DFT results

Formula & Case & Theory & Remark & d(Si–C) at the transition state for the bond being cleaved [Å] & ν‡ (magnitude of the imaginary frequency, fixed slab) [cm-1] & net Bader charge of the adsorbate at the transition state [e] & ZPVE correction to the forward barrier height [eV] \\
\hline
the reaction cyclo[CH(SiI2)CHCHCHCH]* → (Cp)* + SiI2* on Si-terminated Mo5Si3(110) & - & rev-vdW-DF2 & - & 2.62 & 211 & -1.25 & -0.04 \\
reaction SiH(CH3)3* → SiH(CH3)2* + CH3* on Ru(0001) precovered with 3.1 Me-amd per nm² & 1.59 nm² cell, Me-amd: N,N'-dimethylacetamidinate & rev-vdW-DF2 & the barrier may be too high, as the path starts above the reactants' lowest state; the barrier may be too low, as DFT didn't follow the whole path & 2.70 & 399 & -0.26 & -0.10 \\
Cp–SiI2 bond breaking, cyclo[CH(SiI2)CHCHCHCH]* → (Cp)* + SiI2*, on Ni/Si-terminated NiSi (010) (lattice parameters b < a < c) & - & rev-vdW-DF2 & the barrier may be far too high, as the path may not begin at the reactant's lowest pose & 2.42 & 234 & -1.45 & -0.07 \\